At the HSE06 level, a nanosheet of TaMoSe3Te shows a valence band maximum below the vacuum level of 5.57 eV.

According to r²SCAN, the MgSn4Te5 (11-20) surface (R-3m, #166) (thickness t = 4.4 Å) has a valence band maximum below the vacuum level of 5.17 eV.

According to r²SCAN, the (11-20) surface of RbTlZn2Sb2 (P-3m1) (6.8 Å film) has a valence band maximum below the vacuum level of 3.86 eV.

According to r²SCAN, the (001) surface of Hf2TiO6 (P42/mnm) (9.4 Å film) has a valence band maximum below the vacuum level of 5.51 eV.

According to TASK, a nanosheet of SnS2 (R-3m, #166) (3 ML) has a valence band maximum below the vacuum level of 7.26 eV. Experimentally, SnS2 (P-3m1) has an ionisation energy of 6.44 eV (single crystal, 300 K, slight surface contamination, possible band bending, XPS).

At the GGA-PBEsol level, the K5HBr4 (100) surface (I4/mmm, #139) (thickness t = 9.2 Å) shows a valence band maximum below the vacuum level of 4.48 eV.

At the HSEsol+SOC level, the wurtzite-derived CdGeN2 (010) surface (thickness t = 10.3 Å) shows a valence band maximum below the vacuum level of 6.41 eV.

According to HSE06, the ScBi3O6 (010) surface (P2_1/c, #14) (thickness t = 9.2 Å) has a valence band maximum below the vacuum level of 6.00 eV.